First-principles data

Task: estimate the DFT (PBEsol) result for Ag4Cu4BiSb3 (P-43m).
Answer: formation enthalpy 0.1 eV atom⁻¹

Q: What does r2SCAN+D3(BJ)-ATM give for Au1 O2 Rb1 Se1 (C2/c) (remark: doubtful: it includes the strain energy of another functional's geometry)?
A: The formation enthalpy is -0.7 eV atom⁻¹.

Q: What does DFT-LDA give for Sn3Si2Ge2C3 (Cm)?
A: The formation enthalpy is 0.5 eV atom⁻¹.

Q: What does rMS-RPBEl give for barium scandium bismuth oxide (Ba2ScBiO6) (Fm-3m)?
A: The formation enthalpy is -2.3 eV atom⁻¹.

Task: estimate the HSE06 hybrid DFT result for ordered In0.5Ga0.5Te (Cm).
Answer: formation enthalpy -0.4 eV atom⁻¹

Task: estimate the HSE06 hybrid DFT result for the Co-Nb-V compound Co4Nb3V (I4/mmm).
Answer: formation enthalpy 0.3 eV atom⁻¹

Q: What does r2SCAN meta-GGA give for Ta2Nb4CN2 (C2)?
A: The formation enthalpy is -0.9 eV atom⁻¹.

Q: What does r2SCAN meta-GGA give for the Zn-Cu-Ga-Al compound ZnCuGaAl (Cmme)?
A: The formation enthalpy is 0.0 eV atom⁻¹.

Task: estimate the rMS-RPBEl result for the Hf-Pd-Ag-Cd compound HfPdAgCd (F-43m).
Answer: formation enthalpy -0.3 eV atom⁻¹

Task: estimate the DFT (PBEsol) result for Ba2SiO4 (barium orthosilicate) (I4/mmm).
Answer: formation enthalpy -2.8 eV atom⁻¹
Experimentally, Ba2SiO4 (Pnma) has a formation enthalpy of -2287.8 kJ/mol (298 K).

Q: What does SevenNet-0 (machine-learned potential) give for barium tin fluoride (Ba2SnF6) (Immm)?
A: The formation enthalpy is -3.3 eV atom⁻¹.

Task: estimate the vdW-DF result for nickel cobalt silicide (NiCo3Si4) (R3) (remark: doubtful: it includes the strain energy of another functional's geometry).
Answer: formation enthalpy -0.3 eV atom⁻¹